Compound  Space group  System  Theory  Result
Ta3NbGa4  Cm  -  r2SCAN meta-GGA  density ρ 11.69 g/cc; mean nearest-neighbor separation 2.521 Å; unit cell dimension a 7.030 Å; b-axis length 7.467 Å; lattice parameter c 5.253 Å; conventional-cell β 109.5 °
RbCdTlCl6  P312  on the lattice of CsCdTlCl6  DFT (PBEsol)  lowest zone-centre optic mode frequency (negative when imaginary) 41.13 cm^-1
MgCdZn3S5  R3m  +2% uniaxial strain along [1-100]  DFT (PBEsol)  mean atomic volume 21.1 Å³ per atom
InGaAlP3  Cm  -  PET-OMAD-S+D3(BJ) (machine-learned potential)  Debye temperature from elastic constants 366.4 K
CsBe4P3  P4/mmm  -  DFT (PBEsol)  lowest zone-centre optic mode frequency (negative when imaginary) 73.73 cm^-1
Sn7Ge3PbSi  P3m1  at 3 GPa  DFT (PBEsol)  theoretical VBM–CBM gap 0.00 eV
V2PtGa  P4/mmm  -  DFT (PBEsol)  intrinsic resistivity at 300 K 28.0 uOhm cm
MgYCuAsP  Cm  -  r2SCAN meta-GGA  mean atomic volume 19.8 Å³ per atom